Calculated properties

Task: estimate the optB88-vdW result for monoclinic Hf2TeSe in Pc, #7 (remark: doubtful: it includes the strain energy of another functional's geometry).
Answer: energy of mixing from HfSe and HfTe in the I41md structure 55.82 meV/atom